optB88-vdW//rev-vdW-DF2 predicts that Ir(acac)(CO)2 adsorbed on Ir(111) precovered with 5.0 C2H5 per nm² (1.61 nm² cell, acac: acetylacetonate) (remark: the same calculation in rev-vdW-DF2 missed its lab check on clean surfaces) has an adsorption energy (negative values indicate binding) of -1.41 eV and a change in adsorption energy relative to the clean surface (positive = weaker binding) of 1.59 eV.